First-principles data

amorphous InGaZnO4 (cooled at 270 K/ps), In atom (bonded to 6 O at 2.07 to 2.45 Å), defect-free, quenched sample 1 by LAK on r²SCAN geometries (remark: such values missed their lab check, which had only other elements; a learned potential made the glass; the sign means little, as η is near 1) → quadrupole coupling C_Q of ¹¹⁵In -188 MHz